First-principles data

formula	space group	system	theory	mean Ti 2p3/2 binding energy with a core hole [eV]	range of the Ti 2p3/2 binding energies over the sites [eV]
tetragonal Ti2CuIn	I4/mmm	element: Ti	r²SCAN, with a core hole	453.58	0.74